Computed values

Formula  Functional  Remark  Result
amorphous Hf66Ta16Al10Si8 oxide  r2SCAN  a learned potential made the glass  ε(0) 15.9
amorphous Si69Al16Na15 oxide  r2SCAN  a learned potential made the glass  ε(0) 5.04
glassy HfAlO$_{x}$N$_{y}$ (Hf:Al = 87:13, O:N = 65:35)  r²SCAN with HSE06's shift  a learned potential made the glass  theoretical optical band gap (Tauc) 3.54 eV; refractive index at 633 nm 2.316
amorphous Si58C22H12O8 at 2.474 g/cm³  r²SCAN+rVV10  a learned potential made the glass  modulus of elasticity in tension 152 GPa; mean bond length 2.050 Å; ΔE$_{f}$ -0.162 eV atom⁻¹; pressure P -1.1 GPa
amorphous Fe58B35Co7  r2SCAN  a learned potential made the glass  volumetric mass density 7.145 g/cm³; mean coordination 11.9; mean bond length 2.373 Å; ΔE$_{f}$ -0.0429 eV atom⁻¹
glassy Ge$_{0.08}$Sb$_{0.56}$S$_{0.36}$  r²SCAN with HSE06's shift  a learned potential made the glass  refractive index at 1550 nm 4.352
glassy Ta$_{0.86}$Nb$_{0.14}$O$_{2.5}$  r²SCAN with HSE06's shift  a learned potential made the glass  theoretical optical band gap (Tauc) 4.55 eV; refractive index at 633 nm 2.148
glassy In$_{0.66}$Sn$_{0.23}$Al$_{0.11}$O$_{1.615}$  r²SCAN+rVV10  a learned potential made the glass  volumetric mass density 6.444 g/cm³; modulus of elasticity in tension 117 GPa; mean cation coordination number 5.54; mean bond length 2.105 Å; ΔE$_{f}$ -1.93 eV atom⁻¹
melt-quenched amorphous silicon calcium titanium oxide (Ca/(Si+Ca+Ti) = 0.29, Ti/(Si+Ca+Ti) = 0.09)  r²SCAN with HSE06's shift  a learned potential made the glass  theoretical optical band gap (Tauc) 4.67 eV; refractive index at 633 nm 1.661
glassy Si$_{0.58}$Al$_{0.32}$P$_{0.1}$O$_{1.89}$  r2SCAN  a learned potential made the glass  ε(0) 4.76
glassy SiCaO$_{x}$N$_{y}$ (Si:Ca = 68:32, O:N = 63:37)  r²SCAN with HSE06's shift  a learned potential made the glass  theoretical optical band gap (Tauc) 5.27 eV; refractive index at 633 nm 1.756
glassy In$_{0.75}$Sn$_{0.15}$Ga$_{0.1}$O$_{1.57}$  r2SCAN  a learned potential made the glass  ε(0) 16.4
glassy Zr$_{0.62}$Hf$_{0.2}$Si$_{0.18}$O$_{2}$  r²SCAN+rVV10  a learned potential made the glass  volumetric mass density 5.758 g/cm³; modulus of elasticity in tension 132 GPa; mean cation coordination number 5.92; mean bond length 2.065 Å; ΔE$_{f}$ -3.53 eV atom⁻¹
glassy Sn$_{0.72}$Zn$_{0.28}$O$_{1.72}$  r²SCAN with HSE06's shift  a learned potential made the glass  refractive index at 633 nm 2.085
amorphous Ga47Zn29In24 oxide  r2SCAN  a learned potential made the glass  ε(0) 13.3
glassy Al$_{0.64}$Y$_{0.19}$La$_{0.17}$O$_{1.5}$  r²SCAN+rVV10  a learned potential made the glass  volumetric mass density 4.264 g/cm³; modulus of elasticity in tension 117 GPa; mean cation coordination number 5.25; mean bond length 2.080 Å; ΔE$_{f}$ -3.45 eV atom⁻¹